{"formula": "gas-phase electron-impact dissociative ionization GeCl2(NH2)2 + e⁻ → Cl⁺ + GeCl(NH2)2 + 2e⁻", "xc": "B2GP-PLYP-D3(BJ)//ωB97X-D3(BJ)", "remark": "not checked against measurements", "0 K thermochemical threshold energy [eV]": 16.98}
{"formula": "gas-phase dissociative electron attachment e⁻ + CF2=CH → CF2 + CH⁻", "case": "parent molecule: 2,2-difluorovinyl radical", "xc": "ωB97M-V//ωB97X-D3(BJ)", "remark": "not checked against measurements", "0 K thermochemical threshold energy [eV]": 3.58}
{"formula": "gas-phase dissociative ionization e⁻ + IMe → C5H7N2 (SMILES [CH2]n1[c-][n+](C)cc1) + H⁺ + 2 e⁻", "case": "parent molecule: 1,3-dimethylimidazol-2-ylidene", "xc": "CCSD(T)//ωB97X-D3(BJ)", "0 K thermochemical threshold energy [eV]": 17.66}
{"formula": "gas-phase dissociative electron attachment e⁻ + InCl3(PMe3) → InCl2(PMe3) + Cl⁻", "xc": "PBE0-D3(BJ)//ωB97X-D3(BJ)", "remark": "not checked against measurements", "0 K thermochemical threshold energy [eV]": 0.47}
{"formula": "the gas-phase ion-pair formation e⁻ + InH3(NHMe2) → InH2(NHMe2)⁺ + H⁻ + e⁻", "xc": "PBE0-D3(BJ)//ωB97X-D3(BJ)", "remark": "not checked against measurements", "0 K thermochemical threshold energy [eV]": 7.92}
{"formula": "gas-phase ion-pair formation e⁻ + ZnCl2(NHMe2) → ZnCl(NHMe2)⁺ + Cl⁻ + e⁻", "xc": "B2GP-PLYP-D3(BJ)//ωB97X-D3(BJ)", "remark": "not checked against measurements", "0 K thermochemical threshold energy [eV]": 6.91}
{"formula": "gas-phase dissociative ionization e⁻ + SnMe2(OMe)2 → SnMe(OMe)2⁺ + CH3 + 2 e⁻", "xc": "PBE0-D3(BJ)//ωB97X-D3(BJ)", "remark": "not checked against measurements", "0 K thermochemical threshold energy [eV]": 9.79}
{"formula": "gas-phase electron-impact dissociative ionization MoH2F4 + e⁻ → H⁺ + MoHF4 + 2e⁻", "xc": "B2GP-PLYP-D3(BJ)//ωB97X-D3(BJ)", "remark": "not checked against measurements", "0 K thermochemical threshold energy [eV]": 15.07}
{"formula": "gas-phase DEA reaction SiClBr2I + e⁻ → SiClBr2 + I⁻", "xc": "B2GP-PLYP-D3(BJ)//ωB97X-D3(BJ)", "remark": "not checked against measurements", "0 K thermochemical threshold energy [eV]": 0.07}
{"formula": "gas-phase electron-impact dissociative ionization BCl2I + e⁻ → I⁺ + BCl2 + 2e⁻", "xc": "PBE0-D3(BJ)//ωB97X-D3(BJ)", "remark": "not checked against measurements", "0 K thermochemical threshold energy [eV]": 13.77}
{"formula": "gas-phase electron-impact dissociative ionization e + YO(OH) → Y(OH)⁺ + O + 2e", "xc": "CCSD(T)//ωB97X-D3(BJ)", "remark": "not checked against measurements", "0 K thermochemical threshold energy [eV]": 12.21}
{"formula": "the gas-phase dissociative ionization e⁻ + MoO2Br2 → MoOBr2 + O⁺ + 2 e⁻", "xc": "ωB97M-V//ωB97X-D3(BJ)", "remark": "not checked against measurements", "0 K thermochemical threshold energy [eV]": 19.50}
{"formula": "gas-phase dissociative electron attachment e⁻ + Ti(MeCp)Cl3 → TiCl3⁻ + MeCp", "xc": "PBE0-D3(BJ)//ωB97X-D3(BJ)", "remark": "not checked against measurements", "0 K thermochemical threshold energy [eV]": 1.07}
{"formula": "gas-phase dissociative ionization e⁻ + SnCl3(OtBu) → SnCl3 + OtBu⁺ (rearranged) + 2 e⁻", "xc": "ωB97M-V//ωB97X-D3(BJ)", "remark": "not checked against measurements", "0 K thermochemical threshold energy [eV]": 9.02}
{"formula": "gas-phase electron-impact dissociative ionization e + SbOCl2 → SbOCl⁺ + Cl + 2e", "xc": "B2GP-PLYP-D3(BJ)//ωB97X-D3(BJ)", "remark": "not checked against measurements", "0 K thermochemical threshold energy [eV]": 11.62}
{"formula": "electron attachment to an isolated SnH3(CF3) molecule with dissociation into neutral SnH3 and the CF3⁻ anion", "xc": "PBE0-D3(BJ)//ωB97X-D3(BJ)", "remark": "not checked against measurements", "0 K thermochemical threshold energy [eV]": 1.19}
{"formula": "the gas-phase dissociative ionization e⁻ + Si(OMe)2(OtBu) → Si(OMe)2 + OtBu⁺ (rearranged) + 2 e⁻", "xc": "PBE0-D3(BJ)//ωB97X-D3(BJ)", "remark": "not checked against measurements", "0 K thermochemical threshold energy [eV]": 8.78}
{"formula": "the gas-phase dissociative electron attachment e⁻ + ZrCp2Cl → ZrCp2⁻ + Cl", "xc": "PBE0-D3(BJ)//ωB97X-D3(BJ)", "remark": "not checked against measurements", "0 K thermochemical threshold energy [eV]": 4.72}
{"formula": "reaction IrHCl2(g) + e⁻ → IrCl2⁻(g) + H(g)", "xc": "B2GP-PLYP-D3(BJ)//ωB97X-D3(BJ)", "remark": "not checked against measurements", "0 K thermochemical threshold energy [eV]": -0.38}
{"formula": "gas-phase ion-pair dissociation e⁻ + LaO(OH) → La(OH)⁺ + O⁻ + e⁻", "xc": "CCSD(T)//ωB97X-D3(BJ)", "remark": "not checked against measurements", "0 K thermochemical threshold energy [eV]": 11.28}
{"formula": "ionizing electron–GeCl(NH2)3 collision producing GeCl(NH2)2 + NH2⁺ + 2e in the gas phase", "xc": "ωB97M-V//ωB97X-D3(BJ)", "remark": "not checked against measurements", "0 K thermochemical threshold energy [eV]": 14.80}
{"formula": "the gas-phase dissociative ionization e⁻ + CF2Br → CFBr + F⁺ + 2 e⁻", "xc": "PBE0-D3(BJ)//ωB97X-D3(BJ)", "remark": "not checked against measurements", "0 K thermochemical threshold energy [eV]": 21.64}
{"formula": "gas-phase dissociative ionization e⁻ + BCl3(OMe2) → BCl2(OMe2) + Cl⁺ + 2 e⁻", "xc": "PBE0-D3(BJ)//ωB97X-D3(BJ)", "remark": "not checked against measurements", "0 K thermochemical threshold energy [eV]": 17.80}
{"formula": "gas-phase DEA reaction CFCl + e⁻ → CF + Cl⁻", "xc": "B2GP-PLYP-D3(BJ)//ωB97X-D3(BJ)", "remark": "not checked against measurements", "0 K thermochemical threshold energy [eV]": -0.23}